First-principles data

## m-hafnium oxide, C_O–V_O pair, at O sites with 4 Hf neighbors (average 2.20 Å) and 3 Hf neighbors (average 2.08 Å), spin moment 1 μB in the +3 charge state and 0 μB in the +2 charge state, with the +3 charge state in a metastable structure
HSE results
remark: it has rearranged away from the named sites; one charge is never the lowest (negative U)
ε(+3/+2) − E_v: 2.02 eV
E_c − ε(+3/+2): 3.70 eV

## alpha-quartz germanium dioxide (space group P3_121, no. 152), Al_Ge–Y_Ge pair, global-minimum configuration found for each charge state
HSE results
remark: not checked against measurements
ε(0/−1) − E_v: 2.75 eV
pressure coefficient of the (0/-1) transition level relative to the valence band maximum: 83 meV/GPa
rate of change with pressure of E_C − E_T for the (0/-1) level: -27 meV/GPa

## 4H-silicon carbide, P_C–V_C pair, kk configuration on C sites, total magnetic moment 0 μ_B for q = +3 and 1 μ_B for q = +2
HSE results
remark: the pair isn't bound at some charges
ε(+3/+2) − E_v: 0.91 eV
E_c − ε(+3/+2): 2.23 eV

## luzonite Ga0.75Al0.25As, point defect O_i, atomically ordered alloy
r²SCAN with HSE06 band edges results
remark: a lower state may be missing
ε(0/−2) − E_v: 1.35 eV
E_c − ε(0/−2): 0.32 eV

## α-Al2O3 (space group R-3c), F on O's site, net spin 1 μB at charge 0 and 0 μB at charge -1
HSE results
remark: one charge is never the lowest (negative U); it has rearranged away from the named sites
ε(0/−1) − E_v: 6.99 eV
E_c − ε(0/−1): 1.13 eV

## periclase (magnesium oxide), point defect Pb_Mg, total magnetic moment 0 μB for q = +2 and 1 μB for q = +1
DD-r²SCAN results
ε(+2/+1) − E_v: 4.11 eV
E_c − ε(+2/+1): 4.51 eV

## zinc-blende ZnS (space group F-43m), Er on Zn's site
HSE06 + a hydrogenic model with r²SCAN's band mass results
remark: the host's gap may be too narrow; this method missed its lab check; 4f levels left out
ε(+1/0) − E_v: 3.34 eV
E_c − ε(+1/0): 0.04 eV

## additional magnesium atom in an amorphous SiOCN matrix containing 11% hydrogen, averaged over the lowest-energy site in each cell
HSE06 on r²SCAN geometries results
remark: not checked against measurements; the glass is a bond-switching model
ε(+2/0) − E_v: 2.64 eV

## interstitial Mo inside the layer of free-standing monolayer MoSi2N4
rev-vdW-DF2 results
remark: such values missed their lab check
ε(+2/+1) − E_v: -0.43 eV
E_c − ε(+2/+1): 2.20 eV
(+2/+1) charge transition level relative to the vacuum level: -6.01 eV

## cubic yttrium oxide, point defect P_O
r²SCAN with HSE06 band edges results
remark: an unsure finite-size correction; the host's gap may be too narrow; this method missed its lab check
ε(+7/+5) − E_v: 0.95 eV
E_c − ε(+7/+5): 4.70 eV

## Al7BN8 (space group Cm, no. 8), point defect Ta_Al, chemically ordered alloy, 4b site, 4 N neighbors, mean bond length 1.90 Å
r²SCAN with HSE06 band edges results
remark: spin-orbit coupling matters here, and is left out; less sure for a partly filled d or f shell; a charge may not be stable; the carriers may be the host's own; the host's gap may be too narrow
ε(−1/−2) − E_v: 4.88 eV
E_c − ε(−1/−2): 0.21 eV

## α-quartz SiO2 (space group P3221), Al on Si's site next to S on O's site, in its lowest form at each charge
HSE results
remark: not checked against measurements
ε(+1/0) − E_v: 1.68 eV
pressure coefficient of the (+1/0) transition level relative to the valence band maximum: 163 meV/GPa
rate of change with pressure of E_C − E_T for the (+1/0) level: -58 meV/GPa